r2SCAN+rVV10 predicts that TiTe4 [P4/mcc] has a heat of formation of -0.47 eV/atom. r2SCAN+rVV10 gives wurtzite MgTe [P63mc] a heat of formation of -1.03 eV/atom. In the lab, it shows a formation enthalpy of -209.3 kJ/mol (wurtzite, 298 K). r2SCAN+rVV10 predicts that monoclinic ordered Ba0.5Sr1.5Cu [No. 12] has a heat of formation of -0.01 eV/atom. DFT (r2SCAN) predicts that rhombohedral GaZr2(PO4)3 [No. 167] has a heat of formation of -2.78 eV/atom. r2SCAN+rVV10 gives a randomly mixed alloy of ZnSn0.625Ge0.375As2 [No. 122] a heat of formation of -0.23 eV/atom. DFT (r2SCAN) predicts that orthorhombic SrCuO2 [No. 63] has a heat of formation of -1.94 eV/atom. r2SCAN+rVV10 predicts that a random alloy of Cu2Ge0.267Sn0.733Te3 [Imm2] has a heat of formation of -0.13 eV/atom. DFT (r2SCAN) gives a randomly mixed alloy of SrPt0.5Cu1.5Sb2 [No. 129] (remark: The cell didn't keep the structure that is given, since the atoms of one kind of site moved 0.24 Å together, so its values are those of a distorted form) a heat of formation of -0.58 eV/atom.